Calculations on a (111)-oriented surface of vacancy-ordered double perovskite Cs2PbCl6 (film thickness 6.3 Å) with DFT-PBE yield a conduction band minimum below the vacuum level of 5.3 eV.
Calculations on cubic SrHfO3 (Pm-3m) with DFT-PBE yield a maximum zone-centre vibrational frequency of the computational cell of 845.0 cm^-1.
Calculations on Co6 Fe1 Pt1 (Fm-3m, no. 225) with PET-OMat-S (machine-learned potential) yield a G_VRH of 87.10 GPa, a VRH Young's modulus of 225.2 GPa, a stiffness matrix element C11 of 246.9 GPa, a stiffness matrix element C12 of 148.3 GPa, a stiffness matrix element C44 of 127.5 GPa and a maximum zone-centre vibrational frequency of the computational cell of 265.2 cm^-1.
Calculations on Ge3 N8 Zr3 (R-3m, no. 166) with DFT-PBEsol yield a static ε_r of 33.
With DFT-HSE06, we obtain for a freestanding sheet of Pb1 S2 Sn1 (P21/m, no. 11) (3 ML) (remark: doubtful: the cells may differ in a second way, such as a distortion that only some of them made, so their differences needn't come from the stated change) a calculated direct band gap of 1.717 eV.
With DFT (LDA), we obtain for Br6 Pb1 Ti1 (R3, no. 146) a volume per atom of 30 A^3/atom.
Calculations on Ge_Al in Al1 Mg1 (R-3m, no. 166) (1 out of 16) with optB88-vdW (remark: doubtful: it includes the strain energy of another functional's geometry) yield a ΔE_sub of -0.1 eV.
Calculations on Sn substituting for Si (site 3 of 5) in Si5C (P-6m2) (1 in 30) with rev-vdW-DF2 yield an electronic density of states near the Fermi level (within about 0.4 eV) of 0.159 states/eV per atom.